{"compound": "SrRh2B2N", "space_group": "I4/mmm", "system": "external pressure of 2.5 GPa", "method": "optPBE-vdW", "density of states N(E) averaged over approximately EF ± 0.2 eV [states/eV per atom]": 0.253}
{"compound": "LuCuIn3", "space_group": "I4mm", "method": "HSEsol", "density of states N(E) averaged over approximately EF ± 0.2 eV [states/eV per atom]": 0.194}
{"compound": "SrLaRu2Ge2", "space_group": "P4mm", "method": "LAK", "density of states N(E) averaged over approximately EF ± 0.2 eV [states/eV per atom]": 0.675}
{"compound": "inverse Heusler Ti2CoGa", "method": "WC", "density of states N(E) averaged over approximately EF ± 0.2 eV [states/eV per atom]": 0.872, "average Fermi velocity [10⁵ m/s]": 1.488, "degree of spin polarisation around EF [%]": 99.21, "largest on-site spin moment [Bohr magnetons]": 1.192}